Computed values

* hydroxylated monoclinic HfO2(-111), with 2.3 terminal OH and 2.3 bridging OH per nm², surface Hf atom (bonded to 6 O, and to F of the adsorbate; 2.0 Å below the adsorbate-free surface's top heavy atom) beside reacted HF (split into F (on Hf) and H (on O)), coverage 0.76 per nm²: r²SCAN ΔSCF on r²SCAN+rVV10 geometries (remark: its lab check passed, but had no case like this; its calibration, in a metal, may not carry over; other products may be lower; less sure for a transition metal in a compound) core-level Hf 4f7/2 binding energy (from the vacuum level of the adsorbate-free surface, calibrated to one measured line) 21.47 eV